DFT results

Task: estimate the MACE-MPA-0 (machine-learned potential) result for Ga$_{4}$In$_{2}$PSb$_{5}$ (P3m1, No. 156) (-2.4% isotropic strain within the (11$\bar{2}$0) plane).
Answer: lowest q = 0 optical phonon frequency ν$_{opt}$ (minus sign if imaginary) 24.55 cm^-1

Task: estimate the HSE06 result for CaLaPdCu (F$\bar{4}$3m, No. 216).
Answer: lowest q = 0 optical phonon frequency ν$_{opt}$ (minus sign if imaginary) 55.22 cm^-1